Compound & Space group & Theory & Remark & Volume [Å³ per atom] \\
\hline
ordered PbCdS$_{1.5}$Te$_{0.5}$ & Cm, monoclinic & DFT-r2SCAN & - & 25.7 \\
HgMg2S2Te & P3m1 & DFT-HSE06 & - & 26.8 \\
Ti$_6$MoCo$_5$ & Immm, orthorhombic & DFT-PBEsol & - & 13.1 \\
Y3PdCu2 & P4/mmm & r2SCAN+SOC & - & 21.0 \\
Ti$_3$Te$_2$ & I4/mmm, tetragonal & vdW-DF2 & - & 25.0 \\
ordered Ge$_5$Sn$_{0.5}$Si$_{1.5}$C & Cm, monoclinic & PET-MAD-S 1.6 (machine-learned potential) & - & 19.7 \\
In4AlPAs4 & I-4m2 & r2SCAN+D3(BJ)-ATM & - & 26.4 \\
Ga2TeS4 & C2/m & r2SCAN+D3(BJ) & - & 23.3 \\
Ba$_2$Bi$_2$LiAgS$_2$Se$_4$ & Amm2, orthorhombic & PET-OMAD-S+D3(BJ) (machine-learned potential) & - & 24.4 \\
zirconium diselenide (ZrSe$_2$) & Pca2$_1$, orthorhombic & DFT-PBEsol & - & 22.4 \\
Cu$_6$HfZr$_2$As$_6$ & P$\bar{3}$1m, trigonal & PET-OMAD-S (machine-learned potential) & - & 16.7 \\
SnReS$_4$ & Cm, monoclinic & rVV10 & doubtful: the cells may differ in a second way, such as a distortion that only some of them made, so their differences needn't come from the stated change & 20.9 \\